r2SCAN+D4 gives a neutral Zn vacancy (site 2 of 8) in MgCdZn8Te10 (space group P1) (40-atom cell) (remark: doubtful: the moment doesn't fit the electron count, so bands are partly filled on this k-mesh) a net μ$_{spin}$ per cell of 1.344 μ_B and a largest on-site spin moment of 0.159 μ_B. BEEF-vdW gives manganese at the silicon position in Bi$_2$Si$_3$O$_9$ (space group No. 176) (1 out of 6) a net μ$_{spin}$ per cell of 3 μ_B and a largest on-site spin moment of 2.552 μ_B. DFT (PBEsol) predicts that Bi substituting for S in zinc-blende BeS (space group F-43m) (1 in 27) (remark: doubtful: the moment doesn't fit the electron count, so bands are partly filled on this k-mesh) has a net μ$_{spin}$ per cell of 0.778 μ_B and a largest on-site spin moment of 0.134 μ_B. DFT (r2SCAN) gives lead at the copper position in BaCu$_2$O$_2$ (space group No. 141) (1 out of 12) (remark: doubtful) a net μ$_{spin}$ per cell of 0.333 μ_B and a largest on-site spin moment of 0.050 μ_B. DFT (PBEsol) predicts that aluminum at the lead position in α-lead dioxide (space group No. 60) (1 out of 8) has a net μ$_{spin}$ per cell of 1.074 μ_B and a largest on-site spin moment of 0.421 μ_B. hybrid DFT (HSE06) predicts that sodium at the gallium position in zincblende gallium phosphide (space group No. 216) (dopant: Na, 6.25%) (remark: doubtful) has a net μ$_{spin}$ per cell of 0.250 μ_B and a largest on-site spin moment of 0.020 μ_B. DFT (r2SCAN) predicts that magnesium at the vanadium position in α-vanadium pentoxide (space group No. 59) (dopant: Mg, 12.5%) (remark: doubtful: the cell's symmetry or starting geometry may have kept it from a lower structure) has a net μ$_{spin}$ per cell of 3 μ_B and a largest on-site spin moment of 1.767 μ_B. MS0 predicts that sodium at the tin position in strontium orthostannate (space group No. 138) (1 out of 4) has a net μ$_{spin}$ per cell of 3 μ_B and a largest on-site spin moment of 0.651 μ_B. DFT-LDA gives a neutral fluorine vacancy defect in ZrVO$_4$F (space group No. 12) (supercell of 28 atoms) a net μ$_{spin}$ per cell of 0.983 μ_B and a largest on-site spin moment of 0.342 μ_B. DFT (r2SCAN) predicts that Re substituting for Ta in KTaO3 (space group Pm-3m) (1 in 7) has a net μ$_{spin}$ per cell of 2 μ_B and a largest on-site spin moment of 1.394 μ_B. DFT (r2SCAN) predicts that germanium at the tin position in Ag$_2$MnSnS$_4$ (space group No. 82) (1 out of 4) has a net μ$_{spin}$ per cell of 0.000 μ_B and a largest on-site spin moment of 4.307 μ_B. DFT (PBEsol) predicts that a neutral lithium self-interstitial in Li$_2$AgBiCl$_6$ (space group No. 146) (supercell of 30 atoms) has a net μ$_{spin}$ per cell of 1 μ_B and a largest on-site spin moment of 0.360 μ_B.